Computed values

compound  case  functional  remark  result
V_O with added H near the a-HfO<sub>2</sub>/a-In<sub>3</sub>GaZn<sub>2</sub>O<sub>8</sub> interface  at a depth of 1.2 Å in amorphous In<sub>3</sub>GaZn<sub>2</sub>O<sub>8</sub> from interface 1  r2SCAN  one site in one model; the glass itself may hold the carrier; the passivant doesn't stay bonded at the defect; the same calculation in HSE06 missed its lab check  Fermi level above the amorphous In<sub>3</sub>GaZn<sub>2</sub>O<sub>8</sub> VBM at which charge states +2 and +1 have equal formation energy 0.56 eV
oxygen vacancy near the a-Al<sub>2</sub>O<sub>3</sub>/a-In<sub>3</sub>GaZn<sub>2</sub>O<sub>8</sub> interface  3-coordinated site (all Al) in amorphous Al<sub>2</sub>O<sub>3</sub>, 1.2 Å away from interface 1  r2SCAN  one site in one model; one charge is only metastable; not converged with the cell's size; a lower structure may be missing; the same calculation in HSE06 missed its lab check  Fermi level above the amorphous In<sub>3</sub>GaZn<sub>2</sub>O<sub>8</sub> VBM at which charge states +2 and +1 have equal formation energy 4.36 eV; Fermi level above the amorphous In<sub>3</sub>GaZn<sub>2</sub>O<sub>8</sub> VBM at which charge states +2 and 0 have equal formation energy 3.25 eV